With DFT-PBE, we obtain for Tl2WCl6 (Fm-3m) (on the lattice of Cs2WCl6) a mean nearest-neighbor separation of 2.687 Å and an average of the 12 shortest interatomic distances from the Tl site of 3.746 Å.
With MACE-MPA-0 (machine-learned potential), we obtain for Ag2CuNbO4 (P-6m2) (remark: without LO-TO splitting) a highest Γ-point phonon frequency of 681 cm⁻¹.
With SevenNet-0 (machine-learned potential), we obtain for AuCuSn8 (C222, No. 21) an average volume per atom of 25.5 Å3/atom.
Calculations on CuBiF4 (R-3m) (at 5 GPa) with HSE03 yield a calculated smallest valence-to-conduction band gap at the same k-point of 2.413 eV.
Calculations on VMoN2 (P4/mmm, No. 123) (at 9 gigapascals) with DFT-PBE yield a DOS near EF (about ±0.2 eV) of 0.777 states/eV per atom and a spin polarization near the Fermi level of 13.38 %.
Calculations on SnSi3CGe3 (Cm, No. 8) (+2% strain applied along the [100] axis) with SCAN yield a calculated smallest valence-to-conduction band gap at the same k-point of 0.234 eV.
With SevenNet-l3i5 (machine-learned potential), we obtain for zinc metastannate (R32, No. 155) (relaxed from R3) an average volume per atom of 11.9 Å3/atom.
Calculations on L10 titanium aluminide with DFT-PBEsol yield an elastic modulus C13 of 91.68 GPa, an elastic modulus C33 of 176.1 GPa, an elastic modulus C44 of 120.8 GPa, a Poisson's ratio νH in the Hill approximation of 0.250, a polycrystalline longitudinal sound velocity of 7.417 km s⁻¹ and a vt (polycrystal) of 4.280 km s⁻¹. Experiment gives TiAl (γ, P4/mmm) a Poisson's ratio of 0.238.
Calculations on Ga2AlP3 (P3m1, No. 156) ((11-20) biaxial strain, ε = +0.5%) with DFT (LDA) yield a calculated smallest valence-to-conduction band gap at the same k-point of 1.621 eV.
Calculations on SrZnF4 (P4/mmm, No. 123) with PBE+D3(BJ) (remark: doubtful: it includes the strain energy of another functional's geometry) yield a formation enthalpy of -2.97 eV/atom.
With PBE+D3(BJ), we obtain for Nb2Mo2Se7Te (P3m1, No. 156) a D_calc of 6.983 g cm⁻³, a mean nearest-neighbor separation of 2.577 Å, a cell length a of 3.378 Å, a length of lattice vector c of 25.47 Å and an average of the 6 shortest interatomic distances from the Nb site of 2.585 Å.
With DFT-PBE, we obtain for CsCl-type ErZn (-2% strain applied along the [110] axis) a DOS near EF (about ±0.2 eV) of 7.931 states/eV per atom, an average electron speed at the Fermi level of 0.465 10⁵ m/s, a spin polarization near the Fermi level of -92.31 % and a largest local spin magnetic moment μ_spin of 2.407 μ_B.
Calculations on ScAgSe2 (P212121) with PET-OMat-S+D3(BJ) (machine-learned potential) yield a formation enthalpy of -1.10 eV/atom.
Calculations on CsRbMn2O3 (Pnma, No. 62) with PBE+U yield a cell length a of 12.15 Å, a b of 6.429 Å and a length of lattice vector c of 8.757 Å.
With DFT-PBEsol, we obtain for RbPb2I5 (I4/mcm, No. 140) (+2.25% (110) biaxial strain, out-of-plane dimension fixed) a strain-induced change in total energy of 4.013 meV/atom and an avg. in-plane stress (+ = tension) of 0.710 GPa.
Calculations on Rh2Co3Al5 (P-6m2, No. 187) with PET-OMat-S (machine-learned potential) (remark: without LO-TO splitting) yield a highest Γ-point phonon frequency of 300 cm⁻¹.
With DFT-PBEsol, we obtain for BaSrRu2O6 (Fm-3m) a cell length a of 7.899 Å, a D_calc of 7.051 g cm⁻³, a mean nearest-neighbor separation of 2.138 Å, a distance from oxygen to the closest atom in its first coordination shell of 1.975 Å and a longest O bond length in the first coordination shell of 1.975 Å.
With DFT (LDA), we obtain for CaCdZn10 (P6/mmm) a DOS near EF (about ±0.4 eV) of 0.318 states/eV per atom.
Calculations on TaPtTe4 (P2/m, No. 10) with DFT (LDA) (remark: doubtful: it includes the strain energy of another functional's geometry) yield a formation enthalpy of -0.23 eV/atom.
With optB88-vdW, we obtain for ScInN2 (R-3m) (-3% uniaxial strain along [0001]) a lowest optical phonon frequency at Γ (imaginary shown as negative) of 144.0 cm⁻¹.
With DFT (r2SCAN), we obtain for Ca4Mn6WO16 (Fmm2) a largest local spin magnetic moment μ_spin of 3.540 μ_B.
With DFT (r2SCAN), we obtain for MgSc2GeO6 (P21/c) a me* of 1.77 m0.
With DFT-PBEsol, we obtain for BaAl2HfO6 (P4/mmm, No. 123) (at 5 gigapascals) (remark: without LO-TO splitting) a highest Γ-point phonon frequency of 886 cm⁻¹.
With PET-MAD-S 1.6 (machine-learned potential), we obtain for hcp iridium ((0001) biaxial strain, ε = -1%) a strain-induced change in total energy of 5.077 meV/atom and an avg. in-plane stress (+ = tension) of -5.871 GPa.
Calculations on GaAl4As5 (Cm, No. 8) with GFN1-xTB (tight binding) yield a θD^el of 309.9 K.
With GW (G₀W₀@PBE), we obtain for OsAl2 (I4/mmm) (-0.8% biaxial strain in the (001) plane) a calculated smallest valence-to-conduction band gap at the same k-point of 1.822 eV.
Calculations on Mg2CdZnO4 (Pm, No. 6) ((001) biaxial strain, ε = +1.6%) with DFT-PBEsol yield an average volume per atom of 13.1 Å3/atom.
Calculations on HfGeSi2O8 (I-4m2) with DFT-PBE yield a me* of 0.38 m0.
Calculations on indium monotelluride (Fm-3m, No. 225) ((001) biaxial strain, ε = -0.5%) with SevenNet-0 (machine-learned potential) yield a strain-induced change in total energy of 0.333 meV/atom and an avg. in-plane stress (+ = tension) of -0.347 GPa.
With DFT-PBE, we obtain for PbRuAs2 (R3m, No. 160) (at 4 gigapascals) a DOS near EF (about ±0.2 eV) of 0.744 states/eV per atom and an average electron speed at the Fermi level of 4.068 10⁵ m/s.
With PET-MAD-S 1.6 (machine-learned potential), we obtain for ScCu2 (I4/mmm) (+1.6% biaxial strain in the (001) plane) a lowest optical phonon frequency at Γ (imaginary shown as negative) of 147.9 cm⁻¹.
Calculations on CoNi3GeSi3 (Pm, No. 6) (under +4.5% shear between [100] and [010]) with GFN1-xTB (tight binding) (remark: doubtful: it relaxed to a cell whose proportions differ from the given one's by over 8%) yield a strain-induced change in total energy of 4.770 meV/atom and a shear stress σs of 2.551 GPa.